| Formula | Space group | Functional | Remark | Debye temperature from elastic wave velocities [K] |
|---|---|---|---|---|
| monoclinic Ta2NaKS6 | Cm, #8 | DFT (PBEsol) | - | 230.0 |
| orthorhombic CoNb2Si2 | Immm, #71 | DFT (PBEsol) | doubtful: it relaxed to a cell whose proportions differ from the given one's by over 8% | 598.7 |
| CuNi3Sn2Sb | Cm | r2SCAN meta-GGA | - | 306.4 |
| orthorhombic Zn5Sc6Si | Cmmm, #65 | DFT (PBEsol) | - | 394.7 |
| orthorhombic ZnAg2Pt6 | Fmmm, #69 | MACE-MPA-0 (machine-learned potential) | - | 241.6 |
| rhombohedral Sc8Si4TeSe3 | R-3m, #166 | PET-OMat-S (machine-learned potential) | - | 376.6 |
| monoclinic Ni3Pd2Mn2Fe | P2/m, #10 | MACE-MPA-0 (machine-learned potential) | not the ground state | 397.0 |
| monoclinic Nb2Zr3N5 | C2/m, #12 | DFT (PBEsol) | - | 666.7 |